With rev-vdW-DF2, we obtain for the band of the twist of SiH2 bonded to two Si (mixed with the rock of SiH3 bonded to Si; one mode per cell) at the reacting site after the step Si2H6(g) → Si2H5* + H* (at two bonded surface atoms (bare Si and bare Si)) on otherwise H-covered Si(110) (1.3 nm² cell) (remark: the product may have lower forms) a harmonic frequency of 681 cm^-1.

With HSE06 at r2SCAN's lattice, we obtain for the carbon-gallium pair (C_O–Ga_i) in β-gallium sesquioxide (charge +1, at a 3-fold site of O and a 4-fold site of Ga, C1 but nearly Cs symmetry, local vibrational mode: the only one) (remark: its lab check passed, but had no case like this) a harmonic vibrational frequency of 932 cm^-1.

With DFT (PBEsol), we obtain for the band of the antisymmetric Mo-F stretch of F bonded to Mo (mixed with the bend of OH bonded to two Al; 2 modes per cell) at the reacting site before the step O-H* + O-MoF5* → (O)2MoF4* + HF (earlier: MoF6 binds at O-H and loses F as HF) on hydroxylated α-Al2O3(0001) (15.3 bridging OH/nm²) (1.4 nm² surface cell) (remark: such values missed their lab check in r2SCAN+rVV10; less sure, as it couples to atoms that were held) an intensity-weighted average harmonic wavenumber of 606 cm^-1.

With rev-vdW-DF2, we obtain for the band of the Al-N stretch of NH2 bonded to Al (mixed with the motion of the slab's own bonds; 2 modes per cell) at the reacting site before the step N-H* + HfCl4 → N-HfCl3* + HCl on (NH2 + H)/AlN(10-10) at full coverage (one NH2 atop each surface Al, one H atop each surface N) (0.9 nm² surface cell) an intensity-weighted average harmonic wavenumber of 694 cm^-1.

With ωB97X-D3(BJ), we obtain for gaseous AlHI⁺ (singlet, cation of: hydridoiodoaluminium) an ω_harm (mode 1 of 4, numbered by increasing wavenumber) of 396 cm^-1, an ω_harm (mode 2 of 4, numbered by increasing wavenumber) of 397 cm^-1, an ω_harm (mode 3 of 4, numbered by increasing wavenumber) of 454 cm^-1 and an ω_harm (mode 4 of 4, numbered by increasing wavenumber) of 2098 cm^-1.

Calculations on the band of the in-plane vibration of H bonded to three Ru (the higher in wavenumber of 2 such; one mode per cell) at the reacting site before the step OMe* + H* → MeOH (earlier: MeOH dissociates at a bond to H) on bare Ru(0001) (1.0 nm² cell) with r2SCAN+rVV10 (remark: such values missed their lab check in r2SCAN+rVV10) yield a harmonic frequency of 817 cm^-1 and a harmonic frequency with H replaced by D of 578 cm^-1.

Calculations on the band of the bend of NH bonded to two Si (one mode per cell) at the reacting site after the step N-MoF5* + N2H4 → N-MoF4(NHNH2)* + HF (earlier: MoF6 binds at N-H and loses F as HF; one surface proton had also moved) on β-Si3N4(0001) with surface densities of 6.0 nm⁻² for NH2 and 6.0 nm⁻² for NH (1.5 nm² surface cell) with r2SCAN+rVV10 (remark: such values missed their lab check in r2SCAN+rVV10; the product may have lower forms) yield a harmonic frequency of 1185 cm^-1 and a harmonic frequency with H replaced by D of 1015 cm^-1.

Calculations on gaseous InO2⁻ (singlet, anion of: indium dioxide) with ωB97X-D3(BJ) yield an ω_harm (mode 1 of 4, numbered by increasing wavenumber) of 181 cm^-1, an ω_harm (mode 2 of 4, numbered by increasing wavenumber) of 183 cm^-1, an ω_harm (mode 3 of 4, numbered by increasing wavenumber) of 714 cm^-1 and an ω_harm (mode 4 of 4, numbered by increasing wavenumber) of 806 cm^-1.

With ωB97X-D3(BJ), we obtain for gaseous SF2Cl (name: chlorodifluorosulfur) an ω_harm (mode 1 of 6, numbered by increasing wavenumber) of 184 cm^-1, an ω_harm (mode 2 of 6, numbered by increasing wavenumber) of 266 cm^-1, an ω_harm (mode 3 of 6, numbered by increasing wavenumber) of 380 cm^-1, an ω_harm (mode 4 of 6, numbered by increasing wavenumber) of 433 cm^-1, an ω_harm (mode 5 of 6, numbered by increasing wavenumber) of 654 cm^-1 and an ω_harm (mode 6 of 6, numbered by increasing wavenumber) of 854 cm^-1.

Calculations on the aluminum-hydrogen pair (Al_Ga–H_i) in wurtzite gallium mononitride in P6_3mc, No. 186 (charge -1, Cs symmetry, local vibrational mode: the highest of 6) with HSE06 at r2SCAN's lattice yield a harmonic vibrational frequency of 1551 cm^-1.

With PBEsol at r2SCAN's lattice, we obtain for the carbon-vacancy pair (C_Si–Va_Si) in alpha-quartz silicon(IV) oxide (charge -4, C1 symmetry, local vibrational mode: the 2nd highest of 2) (remark: its lab check passed, but had no case like this; the structure may be metastable in r2SCAN; may lie within the host's longitudinal optical band) a harmonic vibrational frequency of 1245 cm^-1.

Calculations on O on C's site next to S on C's site in 4H-SiC in P63mc (4H polytype, charge +2, C1 symmetry, local vibrational mode: the only one, in a phonon gap) with DFT (r2SCAN) (remark: its lab check passed, but had no case like this) yield a harmonic vibrational frequency of 665 cm^-1.